{"compound": "AlCCr2", "space_group": "No. 166", "method": "r2SCAN meta-GGA", "modulus of elasticity in shear [GPa]": 96.1, "Young modulus [GPa]": 236, "Poisson coefficient": 0.23, "ρ [g/cm^3]": 5.00, "bulk modulus of elasticity [GPa]": 146, "elastic anisotropy index Aᵁ": 0.33, "measured": "AlCCr2 (211 MAX phase, P63/mmc): density 5.24 g/cm³; AlCCr2 (MAX phase, P63/mmc): bulk modulus 165 GPa; AlCCr2 (P63/mmc): shear modulus 116 GPa (sample of density 5.1 g/cm3), Young's modulus 299 GPa (polycrystal, parallel to compaction direction, sample density 4.95 g/cm3), Poisson's ratio 0.2"}
{"compound": "AuHfSi", "space_group": "No. 12", "method": "r2SCAN meta-GGA", "modulus of elasticity in shear [GPa]": 61.8, "Young modulus [GPa]": 165, "Poisson coefficient": 0.33, "ρ [g/cm^3]": 13.1, "bulk modulus of elasticity [GPa]": 164, "elastic anisotropy index Aᵁ": 0.25}
{"compound": "Cd2Eu", "space_group": "No. 74", "method": "r2SCAN meta-GGA", "modulus of elasticity in shear [GPa]": 13.7, "Young modulus [GPa]": 36.8, "Poisson coefficient": 0.35, "ρ [g/cm^3]": 7.62, "bulk modulus of elasticity [GPa]": 39.3, "elastic anisotropy index Aᵁ": 1.5}
{"compound": "AuSiSr2", "space_group": "No. 11", "method": "r2SCAN meta-GGA", "modulus of elasticity in shear [GPa]": 21.2, "Young modulus [GPa]": 54.4, "Poisson coefficient": 0.28, "ρ [g/cm^3]": 5.70, "bulk modulus of elasticity [GPa]": 41.6, "elastic anisotropy index Aᵁ": 0.71}
{"compound": "Ca4MgTe5", "space_group": "No. 166", "method": "r2SCAN+rVV10", "modulus of elasticity in shear [GPa]": 27.1, "Young modulus [GPa]": 67.4, "Poisson coefficient": 0.24, "ρ [g/cm^3]": 4.44, "bulk modulus of elasticity [GPa]": 43.3, "elastic anisotropy index Aᵁ": 0.28}
{"compound": "TiZn6Zr", "space_group": "No. 187", "method": "r2SCAN meta-GGA", "modulus of elasticity in shear [GPa]": 35.7, "Young modulus [GPa]": 96.8, "Poisson coefficient": 0.36, "ρ [g/cm^3]": 7.22, "bulk modulus of elasticity [GPa]": 112, "elastic anisotropy index Aᵁ": 1.3}
{"compound": "AuCuS3Se", "space_group": "No. 11", "method": "r2SCAN meta-GGA", "modulus of elasticity in shear [GPa]": 26.0, "Young modulus [GPa]": 65.0, "Poisson coefficient": 0.25, "ρ [g/cm^3]": 5.93, "bulk modulus of elasticity [GPa]": 35.1, "elastic anisotropy index Aᵁ": 2.3}
{"compound": "CuIr5Ti6", "space_group": "No. 65", "method": "r2SCAN meta-GGA", "modulus of elasticity in shear [GPa]": 76.3, "Young modulus [GPa]": 206, "Poisson coefficient": 0.35, "ρ [g/cm^3]": 12.3, "bulk modulus of elasticity [GPa]": 225, "elastic anisotropy index Aᵁ": 0.41}
{"compound": "Co4FeNi7", "space_group": "No. 2", "method": "r2SCAN meta-GGA", "modulus of elasticity in shear [GPa]": 104, "Young modulus [GPa]": 268, "Poisson coefficient": 0.29, "ρ [g/cm^3]": 9.09, "bulk modulus of elasticity [GPa]": 215, "elastic anisotropy index Aᵁ": 1.3}
{"compound": "NbMoSi4", "space_group": "P2", "method": "r2SCAN meta-GGA", "modulus of elasticity in shear [GPa]": 159, "Young modulus [GPa]": 377, "Poisson coefficient": 0.19, "ρ [g/cm^3]": 5.99, "bulk modulus of elasticity [GPa]": 199, "elastic anisotropy index Aᵁ": 0.03}
{"compound": "Y2HfZrAs4", "space_group": "P2/m", "method": "r2SCAN meta-GGA", "modulus of elasticity in shear [GPa]": 65.7, "Young modulus [GPa]": 163, "Poisson coefficient": 0.24, "ρ [g/cm^3]": 7.04, "bulk modulus of elasticity [GPa]": 104, "elastic anisotropy index Aᵁ": 0.94}
{"compound": "As2PdZr2", "space_group": "No. 194", "method": "r2SCAN meta-GGA", "modulus of elasticity in shear [GPa]": 52.8, "Young modulus [GPa]": 141, "Poisson coefficient": 0.33, "ρ [g/cm^3]": 7.71, "bulk modulus of elasticity [GPa]": 135, "elastic anisotropy index Aᵁ": 0.51}